PtMo4Ta5 (space group #123) / optB88-vdW (remark: doubtful: it includes the strain energy of another functional's geometry) / formation energy per atom: -0.27 eV/atom
CdMgTeSe (space group #9) / SCAN+rVV10 (remark: doubtful: it includes the strain energy of another functional's geometry) / formation energy per atom: -0.87 eV/atom